Q: What does r²SCAN+rVV10 give for the reaction O-H* + AlMe3 → O-AlMe2* + CH4 (first ligand exchange) on AlN(10-10), with one OH on each top Al and one H on each top N (0.93 nm² cell)?
A: The top of the slab's occupied states referenced to vacuum after the step once any gaseous product has left is -6.05 eV, the vacuum-referenced LUMO level of the slab after the step and desorption of any gaseous product is -2.35 eV and the Δμ_z per cell (z outward, surface after the step minus surface before, any gaseous product removed) is -0.26 e Å.